DFT results

compound & space group & system & method & density [g/cm³] & cohesive energy [eV/atom] & states at Fermi level [per eV per atom] \\
\hline
Co1 Ge2 Mg1 & Pbam, orthorhombic & spin-unpolarized & DFT-r2SCAN & 6.36 & 3.61 & 0.331 \\
N2 Ti1 Zr1 & I4₁/amd, tetragonal & - & DFT-r2SCAN & 6.38 & 6.86 & 0.406 \\